Calculated properties

We ran DFT-r2SCAN on Li$_2$Mg$_{30}$Zn$_8$O$_{39}$ [P-4m2] and found that its energy relative to competing phases is 41 meV/atom.
We ran DFT-r2SCAN on NaHf$_2$RuO$_7$ [Cmcm] and found that its ρ$_{calc}$ is 7.66 g/cm³, its energy relative to competing phases is 90 meV/atom and its cohesive energy is 6.26 eV atom⁻¹.